{"formula": "NaPSe2", "sg": "#160", "xc": "r2SCAN meta-GGA", "me* [m_0]": 0.17}
{"formula": "Cd6TeS5", "sg": "#8", "xc": "TASK", "me* [m_0]": 0.22}
{"formula": "In3AlO4F4", "sg": "#156", "xc": "GGA-PBEsol", "me* [m_0]": 0.30}
{"formula": "CdZn5STe4Se", "sg": "Cm", "xc": "r2SCAN meta-GGA", "me* [m_0]": 0.14}
{"formula": "Li3POSe3", "sg": "#8", "xc": "GGA-PBEsol", "me* [m_0]": 0.82}
{"formula": "VNbNiO6", "sg": "#1", "xc": "GGA-PBEsol", "remark": "doubtful", "me* [m_0]": 7.00}
{"formula": "CdZnBe4Se6", "sg": "#1", "xc": "OFR2", "me* [m_0]": 0.40}
{"formula": "Sn2HfS2Se4", "sg": "#156", "xc": "SCAN+rVV10", "me* [m_0]": 0.42}
{"formula": "BiZnCsBr6", "sg": "#149", "xc": "r2SCAN meta-GGA", "me* [m_0]": 1.06}
{"formula": "KRb2CsH4", "sg": "#65", "xc": "HSE06 hybrid DFT", "me* [m_0]": 0.50}
{"formula": "PbPdTi", "sg": "#216", "xc": "GLLB-SC", "me* [m_0]": 0.76}
{"formula": "Pb2RbCsI6", "sg": "#31", "xc": "GGA-PBEsol", "me* [m_0]": 0.48}
{"formula": "Li6SbAs", "sg": "#187", "case": "superlattice with a 1 + 1 repeat", "xc": "WC", "me* [m_0]": 0.28}
{"formula": "Ca3GeF2", "sg": "#63", "xc": "HSE06 hybrid DFT", "me* [m_0]": 0.18}
{"formula": "As3PS6", "sg": "#6", "xc": "vdW-DF3-opt2", "me* [m_0]": 0.28}
{"formula": "InLiS2", "sg": "#156", "xc": "HSE06 hybrid DFT", "me* [m_0]": 0.56}
{"formula": "CsNaSe", "sg": "P-6m2", "xc": "SCAN", "me* [m_0]": 0.28}
{"formula": "AlAsSe3", "sg": "#12", "xc": "HSE06+D3(BJ)", "me* [m_0]": 0.27}
{"formula": "Cd3Zn2SeS4", "sg": "#8", "xc": "DFT-LDA", "me* [m_0]": 0.12}
{"formula": "AlInCuLiS4", "sg": "#82", "xc": "r2SCAN meta-GGA", "me* [m_0]": 0.29}
{"formula": "Pb3CdSe2Te2", "sg": "R3m", "xc": "rev-vdW-DF2", "me* [m_0]": 0.17}
{"formula": "Ba2SiGeO6", "sg": "#225", "xc": "r2SCAN meta-GGA", "me* [m_0]": 0.16}
{"formula": "GaTaO4", "sg": "Cmmm", "xc": "GGA-PBEsol", "me* [m_0]": 0.60}
{"formula": "Bi2SrS4", "sg": "#166", "xc": "r²SCAN+rVV10+SOC", "me* [m_0]": 0.31}
{"formula": "Zn4MgTe3Se2", "sg": "#1", "xc": "r2SCAN meta-GGA", "me* [m_0]": 0.13}
{"formula": "Na3KRb2F6", "sg": "#5", "xc": "DFT-LDA", "me* [m_0]": 0.56}
{"formula": "SrPbWMoO8", "sg": "I-4", "xc": "DFT-LDA", "me* [m_0]": 1.36}
{"formula": "ScLaRb2S4", "sg": "#164", "xc": "r2SCAN meta-GGA", "me* [m_0]": 0.86}
{"formula": "MgAg2HfTe4", "sg": "I-42m", "xc": "r2SCAN meta-GGA", "remark": "doubtful", "me* [m_0]": 0.74}
{"formula": "MgGa2GeN4", "sg": "I-42m", "xc": "GGA-PBEsol", "me* [m_0]": 0.19}
{"formula": "Mg2PbGeP4", "sg": "I-4", "xc": "BLYP", "me* [m_0]": 0.08}
{"formula": "Rb2H2Te", "sg": "#15", "xc": "GGA-PBEsol", "me* [m_0]": 0.89}